DFT results

Task: estimate the HSE06 hybrid DFT result for C on Si's site with added F near the interface of nitrided SiO2 on the polar faces of 4H-SiC (4H-SiC (0001) Si-face/SiO2 after nitridation, interface 1, 3.2 Å into the 4H-SiC) (remark: one site in one model; not checked against measurements).
Answer: F trapping energy relative to the F interstitial 7.3 Å into 4H-SiC (positive = bound), E_F at the gap center of 4H-SiC 1.97 eV and binding energy (bound if positive) versus interstitial F at a depth of 7.3 Å in 4H-SiC, Fermi energy at the CBM of 4H-SiC 0.68 eV